Computed values

Rb2In2PoTe (P-1) | r2SCAN | mean distance from Te to its 2 nearest neighbours 2.983 Å